{"compound": "C4 N6 Nb2 Sn1 Zr7", "space_group": "P1, no. 1", "system": "close pair", "method": "r2SCAN", "N(E) within ~0.4 eV of EF [states/eV per atom]": 0.253}
{"compound": "C5 Nb2 Ta2 Ti1", "space_group": "R3m, no. 160", "system": "Hf-for-Nb substitution (site 2 of 2), 1 in 8", "method": "SG4", "N(E) within ~0.4 eV of EF [states/eV per atom]": 0.322}
{"compound": "Mg2Hf2Zr", "space_group": "I4/mmm", "system": "neutral Zr vacancy, 25-atom cell", "method": "PBEsol", "N(E) within ~0.4 eV of EF [states/eV per atom]": 0.837}
{"compound": "B1 Pd3", "space_group": "Pnma, no. 62", "system": "Pt-for-Pd substitution (13-fold site), 1 in 24", "method": "PBEsol", "N(E) within ~0.4 eV of EF [states/eV per atom]": 0.391}
{"compound": "Ga1 Ru4 Ti5", "space_group": "P4/mmm, no. 123", "system": "neutral Ru monovacancy (site 2 of 2), 40-atom cell", "method": "PBEsol", "N(E) within ~0.4 eV of EF [states/eV per atom]": 0.508}
{"compound": "Ir1 O4 Sc1", "space_group": "P21/c, no. 14", "system": "Pd-for-Ir substitution, 1 in 8", "method": "BLYP", "N(E) within ~0.4 eV of EF [states/eV per atom]": 0.569}
{"compound": "Fe1 O6 Sc2 Sr1", "space_group": "R-3, no. 148", "system": "neutral Sc monovacancy, 30-atom cell", "method": "OFR2", "N(E) within ~0.4 eV of EF [states/eV per atom]": 0.110, "spin polarization near the Fermi level [%]": -55.79, "M_tot per cell [μB]": 9, "maximum local spin moment [μB]": 2.259}
{"compound": "Cr2WMoN4", "space_group": "P3m1", "method": "TM", "N(E) within ~0.4 eV of EF [states/eV per atom]": 0.623}
{"compound": "CsCl-type iron monoaluminide", "system": "Ga-for-Fe substitution, 1 in 16", "method": "r2SCAN", "remark": "doubtful: the cells may be in different spin or electronic states, so their differences needn't come from the stated change", "N(E) within ~0.4 eV of EF [states/eV per atom]": 0.712, "spin polarization near the Fermi level [%]": -61.63, "M_tot per cell [μB]": 18.63, "maximum local spin moment [μB]": 2.248}
{"compound": "A15 Nb3Pt", "system": "Mg-for-Pt substitution, 1 in 8", "method": "r2SCAN+SOC", "N(E) within ~0.4 eV of EF [states/eV per atom]": 0.954}
{"compound": "Al2 Cu4 Ti1 Zn1", "space_group": "P4/mmm, no. 123", "system": "neutral Al monovacancy (next to 8 Cu and 4 Ti), 32-atom cell", "method": "r2SCAN+D3(BJ)-ATM", "N(E) within ~0.4 eV of EF [states/eV per atom]": 0.449}
{"compound": "Ti4CuBi2", "space_group": "C2/c", "system": "neutral Ti-on-Bi antisite, 28-atom cell", "method": "r2SCAN", "N(E) within ~0.4 eV of EF [states/eV per atom]": 1.161}
{"compound": "ordered Ta0.2Nb0.8N", "space_group": "Cm, no. 8", "method": "LDA (VWN)", "N(E) within ~0.4 eV of EF [states/eV per atom]": 0.154}
{"compound": "Mo1 Nb1 S2 Se2", "space_group": "Imm2, no. 44", "system": "neutral Se monovacancy (next to 3 Mo), 24-atom cell", "method": "rVV10", "N(E) within ~0.4 eV of EF [states/eV per atom]": 0.529}
{"compound": "Ir2 La1 Ta2", "space_group": "I4/mmm, no. 139", "system": "Au-for-Ir substitution, 1 in 10", "method": "PBEsol", "N(E) within ~0.4 eV of EF [states/eV per atom]": 0.685}
{"compound": "Cu1 Ir1 O4", "space_group": "I41md, no. 109", "system": "neutral Ir monovacancy, 24-atom cell", "method": "PBEsol", "N(E) within ~0.4 eV of EF [states/eV per atom]": 0.627}
{"compound": "RbPd2F5", "space_group": "Imma", "method": "N12", "N(E) within ~0.4 eV of EF [states/eV per atom]": 0.568}
{"compound": "CdO", "space_group": "Fm-3m", "method": "PBEsol", "remark": "doubtful: the average over energy may be far from the value at the Fermi level itself, and can even change the other way", "N(E) within ~0.4 eV of EF [states/eV per atom]": 0.266}
{"compound": "Co2 Fe1 Ga1", "space_group": "Fm-3m, no. 225", "system": "Al-for-Ga substitution, 1 in 8", "method": "r2SCAN", "N(E) within ~0.4 eV of EF [states/eV per atom]": 0.457, "spin polarization near the Fermi level [%]": -20.23, "M_tot per cell [μB]": 41.35, "maximum local spin moment [μB]": 2.971}
{"compound": "As2 Ca1 Sb2 Sr7", "space_group": "Immm, no. 71", "system": "close pair", "method": "HSE06", "N(E) within ~0.4 eV of EF [states/eV per atom]": 0.414}
{"compound": "Al3 Ru1 Sc3 Sn2", "space_group": "P-62m, no. 189", "system": "W-for-Sc substitution, 1 in 9", "method": "r2SCAN", "N(E) within ~0.4 eV of EF [states/eV per atom]": 0.304}
{"compound": "Al1 Mn3 Sc2", "space_group": "R-3m, no. 166", "system": "neutral Mn monovacancy, 24-atom cell", "method": "MVS", "N(E) within ~0.4 eV of EF [states/eV per atom]": 0.969}
{"compound": "Sn1 Ti3", "space_group": "Pm-3m, no. 221", "method": "BEEF-vdW", "N(E) within ~0.4 eV of EF [states/eV per atom]": 1.543}
{"compound": "CaPdPtGe2", "space_group": "Cmme", "system": "Si substituting for Ge (5-fold site), 1 in 12", "method": "r2SCAN", "N(E) within ~0.4 eV of EF [states/eV per atom]": 0.448}
{"compound": "Y6RuRh5", "space_group": "Cmmm", "method": "PBEsol", "N(E) within ~0.4 eV of EF [states/eV per atom]": 0.417, "isotropic shear modulus μ (Hill approximation) [GPa]": 43.45, "VRH-averaged elastic modulus E [GPa]": 116.6, "Poisson's ratio from the Hill-averaged bulk and shear moduli": 0.342, "speed of sound (longitudinal, polycrystalline) [km/s]": 4.682, "aggregate shear-wave velocity VS [km/s]": 2.295}
{"compound": "Hf2 S1 Se7 Ti2", "space_group": "P3m1, no. 156", "method": "optB88-vdW", "N(E) within ~0.4 eV of EF [states/eV per atom]": 0.279}
{"compound": "Hf2Zr3MoN6", "space_group": "P31m", "system": "neutral Hf vacancy, 36-atom cell", "method": "r2SCAN", "N(E) within ~0.4 eV of EF [states/eV per atom]": 0.382}
{"compound": "Cr4BC", "space_group": "I422", "method": "r2SCAN", "N(E) within ~0.4 eV of EF [states/eV per atom]": 0.780, "ΔH_mix relative to Cr2B (I4/mcm) and Cr2C (I4/mcm) [meV atom⁻¹]": -0.608}
{"compound": "TaW2S4Se2", "system": "Sb substituting for Ta in a sheet, 1 in 5", "method": "TM", "N(E) within ~0.4 eV of EF [states/eV per atom]": 0.253}
{"compound": "Ag4 Al2 Cd1 Te8 Zn1", "space_group": "C2, no. 5", "method": "rMS-RPBEl", "N(E) within ~0.4 eV of EF [states/eV per atom]": 0.512}
{"compound": "NbReS2Te2", "space_group": "Imm2", "method": "HSE06", "N(E) within ~0.4 eV of EF [states/eV per atom]": 0.399}
{"compound": "Al5 Mo2 Ni1", "space_group": "P4/mmm, no. 123", "method": "HSE06", "N(E) within ~0.4 eV of EF [states/eV per atom]": 0.376}